First-principles data

Compound; Space group; Case; Theory; Result
ZnHfN2; P3m1, trigonal; Cu_{i}; the study of a defect (r2SCAN, against HSE06's band edges, with one trapped carrier's self-interaction removed); "defect formation energy at mid-gap under the most favorable growth conditions 1.91 eV; midgap interstitial formation energy E_form relative to the elemental phase 1.53 eV"
MgCdSn2As4; I-4, tetragonal; Ga_{Sn}; the study of a defect (r2SCAN+rVV10, against HSE06's band edges); "defect formation energy at mid-gap under the most favorable growth conditions 0.58 eV; E_form (lowest-energy defect site, midgap E_F, growth conditions favouring the defect) 0.58 eV"
black ZnP2; -; B_{P}; the study of a defect (r2SCAN, against HSE06's band edges); defect formation energy at mid-gap under the most favorable growth conditions 1.61 eV
Y3InO6; R-3, rhombohedral; Be_{i}; the study of a defect (r2SCAN, against HSE06's band edges); "defect formation energy at mid-gap under the most favorable growth conditions 1.70 eV; midgap interstitial formation energy E_form relative to the elemental phase -1.19 eV"
MgHg2CdSe4; I-42m, tetragonal; Li_{i}; the study of a defect (r2SCAN+rVV10, against HSE06's band edges); "defect formation energy at mid-gap under the most favorable growth conditions -0.10 eV; midgap interstitial formation energy E_form relative to the elemental phase -1.98 eV"
Hg2CdTe3; Cc, monoclinic; N_{i}; the study of a defect (r2SCAN+rVV10, against HSE06's band edges); "defect formation energy at mid-gap under the most favorable growth conditions 4.52 eV; midgap interstitial formation energy E_form relative to the elemental phase 3.49 eV"
Ga2SnO4; Ama2, orthorhombic; Ni_{i}; the study of a defect (r2SCAN, against HSE06's band edges); "defect formation energy at mid-gap under the most favorable growth conditions 2.24 eV; midgap interstitial formation energy E_form relative to the elemental phase 1.82 eV"
Si2ON2; Cmc2_1, orthorhombic; Ag_{i}; the study of a defect (r2SCAN, against HSE06's band edges); "defect formation energy at mid-gap under the most favorable growth conditions 2.56 eV; midgap interstitial formation energy E_form relative to the elemental phase 2.56 eV"
MgCdSi2P4; I-4, tetragonal; B_{Si}; the study of a defect (r2SCAN, against HSE06's band edges); defect formation energy at mid-gap under the most favorable growth conditions 1.52 eV
InAsS4; I-4; Ti on In's site; the study of a defect (r2SCAN+rVV10, against HSE06's band edges); defect formation energy at mid-gap under the most favorable growth conditions 1.40 eV
ordered Mg0.5Zn0.5Se; Pmn2_1, orthorhombic; Si_{Se}; the study of a defect (r2SCAN+rVV10, against HSE06's band edges, with one trapped carrier's self-interaction removed); "defect formation energy at mid-gap under the most favorable growth conditions 2.88 eV; E_form (lowest-energy defect site, midgap E_F, growth conditions favouring the defect) 2.88 eV"
In7AlAs8; F-43m; interstitial Ni; the study of a defect (r2SCAN+rVV10, against HSE06's band edges); "defect formation energy at mid-gap under the most favorable growth conditions 1.73 eV; midgap interstitial formation energy E_form relative to the elemental phase 1.35 eV"
ZnGaPS; R3m, rhombohedral; Cu_{Zn}; the study of a defect (r2SCAN, against HSE06's band edges, with one trapped carrier's self-interaction removed); defect formation energy at mid-gap under the most favorable growth conditions -0.11 eV
Ba2CaO3; P-3m1, trigonal; Mg_{i}; the study of a defect (r2SCAN, against HSE06's band edges); "defect formation energy at mid-gap under the most favorable growth conditions -1.56 eV; midgap interstitial formation energy E_form relative to the elemental phase -2.05 eV"
CuBC4N4; P-43m, cubic; Cl_{i}; the study of a defect (r2SCAN, against HSE06's band edges); "defect formation energy at mid-gap under the most favorable growth conditions 1.81 eV; midgap interstitial formation energy E_form relative to the elemental phase 0.61 eV"
zincblende AlP; F-43m, cubic; Cu_{Al}; the study of a defect (r2SCAN, against HSE06's band edges, with one trapped carrier's self-interaction removed); defect formation energy at mid-gap under the most favorable growth conditions 1.64 eV